{"formula": "MgMnZn2Cl8", "case": "two-dimensional crystal", "xc": "PBE+U", "remark": "doubtful: it includes the strain energy of another functional's geometry", "enthalpy of mixing from the two-dimensional end members MnZnCl4 and MgZnCl4 of the same structure type [meV/atom]": 0.277}